cubic RbBa7Sc4Nb4O24 [P-43m, no. 215], (100) face / DFT (r2SCAN) / surface energy 1.05 J/m²
rhombohedral beryllium selenide [R3m, no. 160] / HSE06+D3 / volume 16.4 Å³ per atom
tetragonal Cd3Ga2Te2O12 [I41/acd, no. 142] / DFT (r2SCAN) / bulk modulus 99 GPa
tetragonal La9ThAl2N5 [P4/mmm, no. 123] / DFT (PBEsol) / energy of formation -0.98 eV per atom
orthorhombic La4Y2Cu3P3O6 [Cmc21, no. 36] / DFT (r2SCAN) / net moment 0.00 μB per atom
rhombohedral BiSc3Ge12Se18 [R-3, no. 148] / r2SCAN+rVV10 / density 5.41 g/cm³ / energy above competing phases 58 meV/atom / cohesive energy 3.89 eV/atom
triclinic Pb2MgZn7Sn2O8 [P1, no. 1], (001) face / RPBE (remark: relaxed again to a volume 10% larger than its try's) / adsorption energy of H by RPBE 0.45 eV / adsorption energy of OH by RPBE 0.37 eV / adsorption energy of H less that of OH by RPBE 0.08 eV
monoclinic Mg2GeSiN4 [Pc, no. 7] / r2SCAN+rVV10 / bulk modulus 176 GPa